Compound  Symmetry  System  Theory  Remark  Result
ZnO (P63mc) with Ti on 2.78% of the Zn sites (1.2×10²¹ cm⁻³)  -  periodic array of neutral dopants, at the undoped r2SCAN lattice, no spin-orbit coupling  LAK on r2SCAN geometries  the same calculation in HSE06 missed its lab check  Burstein–Moss shift ΔEBM (undoped host, rigid bands, same electron concentration) 1.856 eV; optical effective mass for the same electron doping modeled by a rigid Fermi-level shift in the undoped host 0.561 m₀; unscreened plasma frequency ħω_p (rigid-band model of the undoped host, same electron density) 2.40 eV
CH3C adlayer on the Si-terminated WSi2(112) surface (tetragonal phase)  -  supercell area of 1.24 nm²  rev-vdW-DF2  not checked against measurements; the surface itself rearranges; a forced packing, past saturation  average formation energy per adsorbate with respect to CH4 and H2 gases, 9.6 adsorbates/nm² 2.29 eV
acac adsorbed on Mo(110)  -  acac: acetylacetonate  rev-vdW-DF2  -  shortest C-Mo distance (adsorbate C, surface Mo) 2.22 Å; shortest O-Mo distance (adsorbate O, surface Mo) 2.09 Å; longest intra-adsorbate C-C bond length 1.51 Å; longest C–O bond in the adsorbed species 1.42 Å
single Mo adatom on clean NiSi(010) (Pnma setting with b as the shortest axis)  -  -  r2SCAN+rVV10  this method missed its lab check on barriers; the thin slab distorts; the surface is metastable, as it has a lower form  hopping diffusion barrier E_hop along the lowest-barrier direction 1.783 eV
an O vacancy near the interface of amorphous HfO2 on amorphous In3GaZn2O8  -  3.4 Å into the amorphous HfO2 from interface 2, at a site bonded to 4 Hf, Fermi level at the VBM of amorphous In3GaZn2O8, against O2 molecules  HISS  one site in one model; a lower structure may be missing; not checked against measurements  E_f (q = +2) -2.34 eV
the reaction 1/2 [RhCl(CO)2]2(g) + 4/3 SiH3CH3(g) → RhSi(s) + 1/3 SiHCl3(g) + 2 CO(g) + 11/6 H2(g) + 4/3 CH3(g)  -  -  r2SCAN+rVV10//rev-vdW-DF2  this method missed its lab check, putting depositions too far uphill  electronic energy of reaction 1.81 eV; reaction free energy at 200 °C with each gas at 1 bar -0.76 eV; reaction free energy at 300 °C with each gas at 1 bar -1.23 eV; reaction free energy at 400 °C with each gas at 1 bar -1.70 eV
cubic indium(III) oxide  -  oxygen interstitial, charge state +1, total spin 1/2, approximate point group C1  r2SCAN on HSE06 geometries  -  total spin-up minus spin-down population of the In atoms -0.01 electrons; total spin-up minus spin-down population of the O atoms 1.01 electrons
iridium dioxide  P4_2/mnm, #136  aluminum interstitial  RPBE on r2SCAN geometries  not checked against measurements  solution energy of Al relative to bulk Al -0.82 eV
bare TiN film surface, (100) orientation  -  reaction HfCp(NMe2)3 → Hf(C5H5)(NMe2)2* + NMe2* (dissociative adsorption), 1.16 nm² supercell  RPBE//r2SCAN+rVV10  not checked against measurements; its electronic state is in doubt  precursor-state adsorption energy before reaction (negative = bound) 1.68 eV; reaction energy from separated reactants to product 1.07 eV
cleavage of the Si–N bond by aqueous HF2⁻ in the Si(OH)3-NHSi(CH3)3 cluster model of SiCN  -  with 3 extra explicit water molecules and 1 M etchant, via an associative route  ωB97M-V/SMD//B3LYP-D4  this method missed its lab check; ωB97M-V's Si-N barriers are far below those from measured etch rates  in vacuo electronic energy contribution to the free energy of activation at 25 °C -67.3 kJ mol⁻¹; contribution of implicit solvation to the free energy of activation at 25 °C 29.5 kJ mol⁻¹; contribution of the zero-point energy change to the free energy of activation at 25 °C 23.3 kJ mol⁻¹; thermal enthalpy part of the Gibbs energy barrier at 25 °C -3.4 kJ mol⁻¹; −TΔ‡S (25 °C) 62.5 kJ mol⁻¹
β-Si3N4(0001) surface terminated with 6.0 NH2 and 6.0 NH per nm²  -  band of the antisymmetric Si-N stretch of NH bonded to two Si (one mode per cell) at the reacting site before the step N-H* + Hf(NMe2)4 → N-Hf(NMe2)3* + HNMe2, 1.5 nm² surface cell  DFT (PBEsol)  such values missed their lab check in r2SCAN+rVV10; less sure, as it couples to atoms that were held  harmonic vibrational frequency 930 cm⁻¹
aqueous equilibrium [Sb(OH)4]⁻ + C4H6O6 ⇌ [Sb(C4H3O6)(OH)]⁻ + 3 H2O  -  ligand, in any protonation state: L-tartrate  PBE0-D3(BJ)/SMD//B3LYP-D4 with no outer waters  not checked against measurements, and ωB97M-V/SMD's mean absolute error on binding constants is 8.1 log units  log_10 K (25 °C) 16.5
amorphous TiO2 surface with an OH density of 4.1 nm⁻²  -  reaction butanal → C4H7O* + H* (as an enolate), supercell area 1.46 nm², p_gas = 10 Pa  transition-state theory on HSE06-D3(BJ)//r2SCAN+rVV10  r2SCAN+rVV10 missed its lab check on sticking probabilities; a by-product's leaving isn't counted; one patch of a glass that a learned potential made; the product can fall back, so it assumes a further step that takes 1 s; with estimated vibrations  log10 of the net turnover frequency in s⁻¹ at 150 °C, neglecting competing reactions -9.2; log10 of the net turnover frequency in s⁻¹ at 250 °C, neglecting competing reactions -10.0; log10 of the net turnover frequency in s⁻¹ at 350 °C, neglecting competing reactions -10.7; log10 of the net turnover frequency in s⁻¹ at 450 °C, neglecting competing reactions -11.2
wurtzite zinc(II) oxide  P6_3mc, #186  substitutional tin on the zinc site neighboring the zinc vacancy, charge +2, spin 1, about Cs symmetry, nucleus: O with 4 Zn at 1.95 to 1.99 Å, 3.02 Å from the atom with the most spin, mean of 2 alike  DD-PBE0 on HSE06 geometries  -  ¹⁷O Fermi contact term -1.92 MHz; anisotropic part b of the ¹⁷O hyperfine interaction (A∥ = a_iso + 2b) -3.06 MHz; ¹⁷O quadrupolar coupling constant CQ -0.64 MHz; N↑ − N↓ in the atom's Voronoi cell 0.033 electrons
amorphous SiO2 after drying, with 1.4 free OH/nm² and exposed, strained Si centers  -  surface Si atom (bonded to 3 O, and to O of the adsorbate; 3.0 Å below the adsorbate-free surface's top heavy atom) beside reacted acetone (inserted into a surface Si-O bond), at a coverage of 0.69/nm²  r2SCAN on r2SCAN+rVV10 geometries  one small patch, and a learned potential made the glass; the surface is metastable, as it has a lower form; other products may be lower  initial-state Bader charge of Si (no core hole) 3.23 e; Q_Bader of Si (final state, incl. core-hole charge) 3.48 e
gas-phase dissociative electron attachment e⁻ + AsMe2(NHMe) → AsMe(NHMe) + CH3⁻  -  -  ωB97M-V//ωB97X-D3(BJ)  not checked against measurements  reaction threshold energy from thermochemistry at 0 K 2.55 eV
amorphous oxide with a metal composition of In:Ga:Zn = 2:1:2  -  O atom (bonded to 2 In and 1 Zn; 3.16 Å from the defect) at an O vacancy holding one H (charge +1; as H on metal; the missing O was bonded to 3 In and 1 Zn; nearest metals Zn at 1.8 Å, In at 2.2 Å, In at 2.4 Å, In at 2.6 Å and In at 3.2 Å)  DFT (r2SCAN)  such values missed their lab check; a learned potential made the glass  C_Q (e²qQ/h) of ¹⁷O 4.76 MHz; quadrupole asymmetry parameter η 0.51
TiCl3(ads) → TiCl2(ads) + Cl(ads) on Al-terminated Al3Ti(110)  -  -  RPBE//rev-vdW-DF2  -  activation energy (Ea) relative to the adsorbed reactant state 0.30 eV
gaseous ZnClI  -  name: chloroiodozinc  PBE0-D3(BJ)//ωB97X-D3(BJ)  -  IP_vert 10.00 eV
amorphous oxide with a metal composition of In:Ga:Zn = 1:3:2  -  Ga atom (neighbours O at 1.79, 1.82, 1.85 and 1.89 Å; nearest metal Ga at 3.08 Å; 3.15 Å from the defect) at interstitial H (charge 0; as H on metal; nearest metals Zn at 1.8 Å, Ga at 2.4 Å, Ga at 2.6 Å, Ga at 3.1 Å and Ga at 3.3 Å)  HSE06 on r2SCAN geometries  a learned potential made the glass; this form is never the stable one in HSE06  integrated s spin density within the atom's PAW sphere -0.001 electrons; on-site p spin magnetisation within the PAW radius -0.001 electrons; d contribution to the atomic spin moment inside the PAW sphere 0.001 electrons
gas-phase dissociative electron attachment e⁻ + ScCl3(NCMe) → ScCl2(NCMe) + Cl⁻  -  NCMe: acetonitrile  PBE0-D3(BJ)//ωB97X-D3(BJ)  not checked against measurements  reaction threshold energy from thermochemistry at 0 K 1.30 eV
aqueous conversion of [Cu(NO3)2(H2O)4] (octahedral, doublet, ligand bound by 2 O) to [Cu(NO3)2(H2O)2] (square planar, doublet, ligand bound by 2 O)  -  balanced by liquid water; ligand, in any protonation state: nitrate  r2SCAN-D4/SMD//B3LYP-D4 with no outer waters  not checked against measurements  standard ΔG at 25 °C -0.4 kJ mol⁻¹
rutile germania  -  substitutional silicon on the germanium site neighboring the hydrogen interstitial, charge +1, atom: Si with 6 O at 1.71 to 2.04 Å, part of the defect  r2SCAN ΔSCF  such values missed their lab check; the frozen core may make Si's shifts 10 to 20% too large  Si 2p XPS chemical shift vs. Si on the Ge site (q = 0) 0.42 eV; Si 2p BE shift due to initial-state effects, relative to the Si-on-Ge defect at q = 0 0.39 eV; final-state screening term in ΔEB(Si 2p) relative to Si_Ge(q = 0) 0.03 eV
MoOBr adsorbed on Si-terminated tetragonal MoSi2(112) precovered with 12.1 O per nm²  -  1.24 nm² cell  r2SCAN+rVV10//rev-vdW-DF2  the same calculation in rev-vdW-DF2 missed its lab check on clean surfaces; the surface itself rearranges; the layer rearranges into a higher form than its reference, and a lower one may exist; the layer has a lower arrangement that the search missed; may include a further rebuilding of the surface  adsorption energy ΔE_ads (exothermic negative) -4.30 eV; E_ads − E_ads(clean surface), positive if weaker 1.53 eV